[DFT (PBEsol)] Ti in P6₃/mmc, hexagonal, A-B-A-B sequence of close-packed steps on the (0001)-oriented surface, vicinal (01-14) (terrace width 5.0 Å), single-layer steps of two alternating kinds, no reconstruction, Ti site with CN 11 (cutoff 3.41 Å): outward relaxation perpendicular to the vicinal surface relative to the bulk-terminated position = -0.07 Å, average bond length change relative to bulk = -0.7 %, mean energy of the filled d states (EF set to zero) = -1.20 eV
[r²SCAN on HSE06 geometries] hafnon (HfSiO₄), Si_Hf-V_Hf associate, charge 0, spin 1, about C1 symmetry, nucleus: O with 1 Si at 1.70 Å and 1 Hf at 2.38 Å, 3.08 Å from the atom with the most spin (remark: in a test radical the isotropic part was over 25% off the all-electron value): a_iso(¹⁷O) = -44.4 MHz, anisotropic ¹⁷O hyperfine coupling constant b (A∥ = a + 2b) = -60.3 MHz
[ωB97M-V//ωB97X-D3(BJ)] vapor-phase oxidative addition (OA) step Pt(CH₃)₂ + H₂S → PtH(CH₃)₂(SH): κ_Eck at 100 °C for the highest-lying TS = 1, κ_Eck at 200 °C for the highest-lying TS = 1, κ_Eck at 300 °C for the highest-lying TS = 1, κ_Eck at 400 °C for the highest-lying TS = 1
[PBEsol (partly with r²SCAN force constants) + T-matrix and Boltzmann transport] zinc-blende Ge₀.₅Si₀.₅ in F-43m, cubic, Auᵢ center, ordered model, q = +1, n_def = 1×10²⁰ cm⁻³, without phonon-carrier scattering (remark: the same calculation in r2SCAN missed its lab check on dopants that give free carriers; may not be converged in the phonon mesh; the real, disordered material conducts heat much less well; rough, as an atom is too loosely held to be harmonic): phonon thermal conductivity degradation (T = 300 K) = 78 %, increase in inverse thermal conductivity at 300 K = 33 m K/kW
[PBEsol on HSE06 geometries] θ-Al₂O₃ in C2/m, monoclinic, Ga_Al-Hf_Al associate, charge 0, spin 1/2, on the Al site with 4 O at a mean 1.77 Å and the Al site with 6 O at a mean 1.93 Å, about C1 symmetry, nucleus: Al with 6 O at 1.79 to 2.01 Å, 3.06 Å from the atom with the most spin (remark: this charge is never the stable one; the isotropic part lacks core polarization): a_iso(²⁷Al) = 78.3 MHz, ²⁷Al dipolar hyperfine coupling b (A∥ = a_iso + 2b) = 2.24 MHz
[r²SCAN+rVV10] AlN (wurtzite), Mg content 16.7% and Zr content 16.7% of cation sites, (0001) film, -1% biaxial strain, one Al₃₂Mg₈Zr₈N₄₈ SQS, lowest-barrier unconstrained switching path found, 48 f.u. (remark: not checked against measurements): switching barrier Eb = 65.6 meV per formula unit
[DD-PBE0 on HSE06 geometries] α-quartz SiO₂, Ge_Si-Naᵢ associate, charge 0, spin 1/2, about C1 symmetry, nucleus: O with 1 Si at 1.60 Å, 1 Ge at 1.85 Å and 1 Na at 2.19 Å, 1.85 Å from the atom with the most spin (remark: this charge is never the stable one): a_iso(¹⁷O) = -30.4 MHz, anisotropic ¹⁷O hyperfine coupling constant b (A∥ = a + 2b) = -4.69 MHz, ¹⁷O NQCC = -6.12 MHz, local spin population from Voronoi analysis = 0.028 electrons
[DD-r²SCAN] 4H-SiC in P63mc, Ga on Si's site next to Mg on Si's site, in its lowest form at each charge (remark: not checked against measurements): lowest principal elastic dipole moment at charge 0 (positive sign: defect expands the lattice) = 13.3 eV, median of the three elastic dipole tensor eigenvalues for the defect with charge 0 (positive when the crystal tends to expand) = 18.6 eV, highest principal component of the elastic dipole tensor, P_max (charge state 0, positive for expansion of the host) = 19.7 eV